## amorphous TeO2 network, reaction Te-O + H2O → Te-OH + H-O of one molecule with one Te-O bond, at one 1.86 Å bond picked as typical, with the attacked Te bonded to 4 O, and the leaving O to 2 Te at an angle of 156° to the bond, in the product
r²SCAN+rVV10 results
remark: a learned potential made the glass
distance of the departing oxygen atom from the attacked tellurium atom: 2.43 Å
d(Te–O) between the attacked atom and the O from the molecule: 1.95 Å
separation between the incoming molecule's O and the transferred H: 2.91 Å
distance of the transferred hydrogen atom from the leaving oxygen atom: 0.99 Å